Calculated properties

Within r²SCAN+U+V (U and V by linear response), rhombohedral Fe₂CrO₃F₃ in No. 148 (element: Fe) is found to have a largest atomic magnetic moment from r²SCAN+U+V of 4.05 μ_B.

trigonal Cs₃Fe₂Cl₉ in No. 164 (element: Fe) was studied in r²SCAN+U+V (U and V by linear response), where its largest atomic magnetic moment from r²SCAN+U+V equals 4.04 μ_B.

tetragonal K₂CrF₅ in No. 123 (element: Cr) was studied in r²SCAN+U+V (U and V by linear response), where its largest atomic magnetic moment from r²SCAN+U+V equals 2.39 μ_B.

triclinic RuVF₆ in No. 2 (element: V) was studied in r²SCAN+U+V (U and V by linear response), where its largest atomic magnetic moment from r²SCAN+U+V equals 1.54 μ_B.

tetragonal KCuMnS₂ in No. 119 (element: Mn) was studied in r²SCAN+U+V (U and V by linear response), where its largest atomic magnetic moment from r²SCAN+U+V equals 4.28 μ_B.

Within r²SCAN+U+V (U and V by linear response), CrCl2 in Pnnm (element: Cr) is found to have a largest atomic magnetic moment from r²SCAN+U+V of 3.51 μ_B.